First-principles data

Formula  Space group  System  Method  Remark  Displacement d_max of the most displaced host atom [Å]
CdZn7S7Se  Pm  neutral cadmium interstitial (Cd_i), 32-atom supercell  DFT-r2SCAN  -  0.387
FeIr4ZnGa2  P4/mmm  neutral nitrogen in an interstitial position (N_i), 32-atom supercell  DFT-r2SCAN  -  0.284
Ba2MgZn3Al4  P-4m2  neutral aluminum interstitial (Al_i), 30-atom supercell  DFT-r2SCAN  -  3.198
ScCu6O8  Fm-3m  neutral scandium interstitial (Sc_i), 30-atom supercell  DFT-r2SCAN  -  3.020
Rb3NaBe2F8  P-3m1  neutral sodium interstitial (Na_i), 28-atom supercell  DFT-r2SCAN  -  1.185
La4BiAsSe2  P2/m  neutral arsenic interstitial (As_i), 32-atom supercell  DFT-r2SCAN  -  0.352
SnPtS2Te2  Pm  neutral Te interstitial, 24-atom cell  r2SCAN+D3(BJ)  -  2.158
FeCuO3  R-3  neutral iron interstitial (Fe_i), 40-atom supercell  DFT-r2SCAN  not the ground state  0.413
La4Si3  I-43d  neutral nitrogen in an interstitial position (N_i), 28-atom supercell  DFT-r2SCAN  -  0.532
Pt2Cu3  C2/m  neutral carbon in an interstitial position (C_i), 30-atom supercell  DFT-r2SCAN  -  0.174
Cd2HgSeTe2  P3m1  neutral H interstitial, 36-atom cell  DFT-r2SCAN  -  0.502
Ga4Al2BP7  R3m  neutral boron antisite on the phosphorus site (B_P) (site 1 of 7), 56-atom supercell  DFT-r2SCAN  -  0.207
Y6ScAlN8  P2/m  neutral scandium interstitial (Sc_i), 32-atom supercell  DFT-r2SCAN  -  2.095
CsCaI3  R-3c  neutral iodine interstitial (I_i), 30-atom supercell  DFT-HSE06  doubtful: the cell, or its vacuum, may be too small for this result  1.499
TiPt4Se8Te2  P3m1  neutral Cu interstitial, 45-atom cell  r2SCAN+D3(BJ)  -  0.133
Zr4IrPt  P4/mcc  neutral platinum interstitial (Pt_i), 24-atom supercell  DFT-r2SCAN  -  0.475
Ge6SSe3Te2  P1  neutral sulfur interstitial (S_i), 36-atom supercell  DFT-PBEsol  -  1.144
In3GaN2As2  Cm  neutral hydrogen in an interstitial position (H_i), 48-atom supercell  DFT-r2SCAN  -  0.760
TiPt6Ga  P4/mmm  neutral helium in an interstitial position (He_i), 32-atom supercell  DFT-r2SCAN  -  0.667
SnClBr  Pnma  neutral hydrogen in an interstitial position (H_i), 24-atom supercell  r2SCAN+rVV10  -  0.726
La7Bi3N2  I4/mmm  neutral bismuth antisite on the lanthanum site (Bi_La) (site 1 of 3), 24-atom supercell  DFT-r2SCAN  -  0.528
Ba4Au2AsP  P2/m  neutral copper in an interstitial position (Cu_i), 32-atom supercell  DFT-r2SCAN  -  0.370
V13Cr3  Amm2  neutral hydrogen in an interstitial position (H_i), 32-atom supercell  DFT-r2SCAN  -  0.085
SrRh2O6  P-31m  neutral oxygen interstitial (O_i), 27-atom supercell  DFT-r2SCAN  -  0.812
Ac2MnO2Se2  P-1  neutral oxygen vacancy defect (Vac_O), 28-atom supercell  DFT-HSE06  -  0.103
TiCu2Al  P4mm  neutral Cu vacancy (next to 1 Al, 4 Cu and 4 Ti), 48-atom cell  DFT-r2SCAN  -  0.186
Sc2S  P63mc  neutral nitrogen in an interstitial position (N_i), 24-atom supercell  DFT-r2SCAN  -  0.186
Mg3Y3PtCuAl  P3  neutral yttrium interstitial (Y_i), 27-atom supercell  DFT-r2SCAN  -  0.948
Rh2ZnIn5  P42/m  neutral carbon in an interstitial position (C_i), 32-atom supercell  DFT-r2SCAN  -  0.658
LuAuAl  P31m  neutral aluminum interstitial (Al_i), 27-atom supercell  DFT-r2SCAN  -  0.774
Cu4MnSe4  I-42m  neutral copper interstitial (Cu_i), 36-atom supercell  DFT-r2SCAN  -  0.189
In4PAs3  Pm  neutral hydrogen in an interstitial position (H_i), 32-atom supercell  DFT-r2SCAN  -  0.474